Simulation summary

1. MgZnSe2 (P63mc): DFT (LDA) directionally averaged hole effective mass (harmonic mean) 0.323 m_e, G_VRH 20.45 GPa, polycrystalline Young's modulus (Hill) 55.06 GPa, C11 89.62 GPa, C12 47.39 GPa
2. Rb₂KCs₃Cl₃Br₃ (Cmm2, orthorhombic), +1.2% isotropic strain within the (010) plane: DFT (PBE) (remark: doubtful) directionally averaged hole effective mass (harmonic mean) 1.697 m_e